Calculated properties

ZrSnS2Te2 in P3m1 by HISS → theoretical VBM–CBM gap 0.00 eV
InGaSbAs in Pmc21 by GGA-PBEsol (remark: without LO-TO splitting) → maximum zone-center phonon frequency (no LO-TO splitting) 226 cm-1
MgNaTeI in P3m1, No. 156 by LDA → E_form -1.14 eV/atom
TiAs (titanium monoarsenide) in P4/nmm, No. 129 by HISS → average volume per atom 16.7 Å³/atom